## monoclinic ordered SrHf0.5Zr0.5O3 in #6
DFT-PBEsol results
remark: doubtful
direction-averaged hole mass mh (harmonic mean): 3.019 m_0

## rock-salt zirconium monocarbide, under uniaxial strain of -1% in the [111] direction
DFT-r2SCAN results
remark: without LO-TO splitting
highest phonon wavenumber at q = 0 (without LO–TO splitting): 414 cm⁻¹
lab value: unstrained ZrC (Fm-3m): zone-centre TO phonon = 13 THz (zone-centre optical mode, TO and LO not distinguished)

## Ga4Te3Se in Pm
r²SCAN+D3(BJ) results
bulk modulus: 27 GPa

## tetragonal Al3BN2P2 in #115, (001) in-plane biaxial strain of +2.4%
DFT-HSE06 results
calculated min. direct gap: 1.444 eV
E(ε) − E(0): 10.51 meV atom⁻¹
average of the two in-plane principal stresses (tension taken as positive): 5.340 GPa

## rhombohedral ordered Ba3Mg0.5Zn0.5O4 in #155
G0W0+BSE results
real part of the complex refractive index at 589 nm with excitonic effects: 2.054

## monoclinic Al4CoNi in #10
r²SCAN-L results
density of states within about 0.4 eV of the Fermi energy: 0.285 states/eV per atom

## orthorhombic HfTi2IrAu2Al3 in #38
DFT-PBEsol results
bulk modulus: 155 GPa

## monoclinic ordered In0.2Ga0.8P0.8Sb0.2 in #8
PET-OMAD-S (machine-learned potential) results
bulk modulus: 68 GPa

## trigonal ScAlWO6 in #163
DFT-PBEsol results
direction-averaged hole mass mh (harmonic mean): 0.917 m_0
G_VRH: 106.9 GPa
Young's modulus (Voigt–Reuss–Hill average): 272.5 GPa
elastic stiffness constant C11: 382.3 GPa
elastic stiffness constant C12: 162.3 GPa

## rhombohedral ordered AlSb0.75As0.25 in #166, pressurized to 3 GPa
DFT-PBEsol results
remark: without LO-TO splitting
highest phonon wavenumber at q = 0 (without LO–TO splitting): 295 cm⁻¹

## trigonal Ti2TaW2N5 in #156
DFT-PBEsol results
E_f: -1.08 eV per atom

## tetragonal Hf2ZrNi4Sb4 in #121
DFT-PBEsol results
V/N: 19.5 Å3/atom

## monoclinic TiMoReS6 in #8, pressurized to 4.5 GPa
r²SCAN+D3(BJ) results
lowest zone-center optical phonon frequency (negative if imaginary): 122.9 cm⁻¹

## rhombohedral ordered Mg0.2Zn0.8Se0.4Te0.6 in #160, under uniaxial strain of -2% in the [1-100] direction
r²SCAN+SOC results
calculated min. direct gap: 0.836 eV

## tetragonal MnFe7N2 in #139
DFT-r2SCAN results
remark: not the ground state; doubtful: two programs disagree under PBEsol
unit-cell edge length a: 5.341 Å
average nearest-neighbor distance: 2.057 Å

## tetragonal NaCd2GaSe4 in #121
DFT-PBEsol results
remark: doubtful
one-third of the trace of the high-frequency dielectric tensor: 6.615
n_avg (long-wavelength limit, mean over directions): 2.572

## tetragonal MgNbCo2 in #123
DFT-PBEsol results
V/N: 13.9 Å3/atom

## MgLaScIn in Imm2
DFT-r2SCAN results
unit-cell edge length a: 5.317 Å
unit-cell edge length b: 5.319 Å
cell length c: 7.535 Å
theoretical density: 5.034 g/cm3
average nearest-neighbor distance: 3.258 Å
mean nearest-neighbour (NN) distance of indium for a coordination number of 8: 3.259 Å

## hexagonal CaInAl in #189
DFT-HSE06 results
calculated bandgap: 0.00 eV

## rhombohedral NaMgBi in #166
DFT-r2SCAN results
effective mass of electrons: 0.06 m_0

## Ag2CdI4 in I-42m, +2.4% biaxial strain in the (100) plane, other dimensions held
HISS results
remark: without LO-TO splitting
highest phonon wavenumber at q = 0 (without LO–TO splitting): 139 cm⁻¹

## monoclinic Li2InRhO4 in #10
DFT-PBEsol results
bulk modulus: 112 GPa

## monoclinic ordered Ga0.4Al0.6As in #8, under uniaxial strain of -1.6% in the [100] direction
HSE03 results
calculated min. direct gap: 1.937 eV
E(ε) − E(0): 2.456 meV atom⁻¹
uniaxial stress (tension positive): -2.137 GPa

## tetragonal ScPd2Cu in #123
DFT-r2SCAN results
unit-cell edge length a: 4.027 Å
cell length c: 3.706 Å
theoretical density: 8.878 g/cm3
average nearest-neighbor distance: 2.736 Å